DFT results

formula & symmetry & system & functional & result \\
\hline
orthorhombic Li$_{5}$Mn & #65 & at the lattice parameters of MnPt$_{5}$ & PBEsol+DMFT & maximum PM-phase persistent d-shell moment 3.765 μB; highest instantaneous on-site magnetic moment of the d electrons 3.817 μB \\
trigonal WTiP$_{2}$ & #164 & - & PBEsol+DMFT & maximum PM-phase persistent d-shell moment 0.099 μB; highest instantaneous on-site magnetic moment of the d electrons 1.633 μB; mass enhancement m*/m 1.089 \\
tetragonal Al$_{3}$Ru$_{4}$Mo & #123 & - & PBEsol+DMFT & maximum PM-phase persistent d-shell moment 0.079 μB; highest instantaneous on-site magnetic moment of the d electrons 1.699 μB; mass enhancement m*/m 1.123 \\
tetragonal CoLaP & #109 & (001) biaxial strain, ε = +0.8% & PBEsol+DMFT & maximum PM-phase persistent d-shell moment 0.354 μB; highest instantaneous on-site magnetic moment of the d electrons 1.457 μB; mass enhancement m*/m 1.461 \\
orthorhombic GaCuRhCa$_{2}$ & #44 & - & PBEsol+DMFT & maximum PM-phase persistent d-shell moment 0.039 μB; highest instantaneous on-site magnetic moment of the d electrons 1.031 μB; mass enhancement m*/m 1.028 \\
hexagonal Ti$_{2}$Hf & #191 & - & PBEsol+DMFT & maximum PM-phase persistent d-shell moment 0.124 μB; highest instantaneous on-site magnetic moment of the d electrons 1.671 μB; mass enhancement m*/m 1.189 \\
trigonal VSn$_{2}$S$_{3}$Se$_{3}$ & #156 & at 1 GPa & PBEsol+DMFT & maximum PM-phase persistent d-shell moment 1.136 μB; highest instantaneous on-site magnetic moment of the d electrons 2.011 μB; mass enhancement m*/m 2.033 \\
tetragonal CoRhBaP$_{2}$ & #119 & at the lattice parameters of BaRhCoAs$_{2}$ & PBEsol+DMFT & maximum PM-phase persistent d-shell moment 0.369 μB; highest instantaneous on-site magnetic moment of the d electrons 1.452 μB; mass enhancement m*/m 1.339 \\
Rb2KPdCl5F & Cm & - & PBEsol+DMFT & maximum PM-phase persistent d-shell moment 0.694 μB; highest instantaneous on-site magnetic moment of the d electrons 1.163 μB \\
Na2Rh & Fm-3m & at 3 GPa & PBEsol+DMFT & maximum PM-phase persistent d-shell moment 0.560 μB; highest instantaneous on-site magnetic moment of the d electrons 0.963 μB; mass enhancement m*/m 2.464 \\
tetragonal ZnCo$_{4}$ & #87 & - & PBEsol+DMFT & maximum PM-phase persistent d-shell moment 0.821 μB; highest instantaneous on-site magnetic moment of the d electrons 1.595 μB; mass enhancement m*/m 2.459 \\
tetragonal Al$_{2}$PtMo & #123 & - & PBEsol+DMFT & maximum PM-phase persistent d-shell moment 0.400 μB; highest instantaneous on-site magnetic moment of the d electrons 1.792 μB; mass enhancement m*/m 1.315 \\
tetragonal RuCaO$_{4}$ & #88 & - & PBEsol+DMFT & maximum PM-phase persistent d-shell moment 1.244 μB; highest instantaneous on-site magnetic moment of the d electrons 1.934 μB \\
orthorhombic VSe$_{2}$ & #61 & - & PBEsol+DMFT & maximum PM-phase persistent d-shell moment 1.279 μB; highest instantaneous on-site magnetic moment of the d electrons 2.160 μB; mass enhancement m*/m 2.713 \\
monoclinic NbTaIn$_{2}$O$_{8}$ & #3 & - & PBEsol+DMFT & maximum PM-phase persistent d-shell moment 0.025 μB; highest instantaneous on-site magnetic moment of the d electrons 1.355 μB \\
orthorhombic Al$_{3}$PtTi$_{2}$ & #65 & - & PBEsol+DMFT & maximum PM-phase persistent d-shell moment 0.271 μB; highest instantaneous on-site magnetic moment of the d electrons 1.648 μB; mass enhancement m*/m 1.252 \\